Computed values

crystal; symmetry; theory; E_form [eV atom⁻¹]
V2GaN; R-3m, rhombohedral; HSE06 hybrid DFT; -0.76
Pb4ZnS5; R-3m, rhombohedral; r2SCAN meta-GGA; -0.64